{"formula": "BaGd2O4", "sg": "Fd-3m", "case": "(111) facet, top layer half a layer of Gd, then Ba, from the bulk band edges", "xc": "HSE06", "valence band maximum below the vacuum level [eV]": 2.63}
{"formula": "La3AuSiS7", "sg": "P6_3", "case": "(10-10) facet, top layer half a layer of Au, then S, from the bulk band edges", "xc": "HSE06", "valence band maximum below the vacuum level [eV]": 5.79}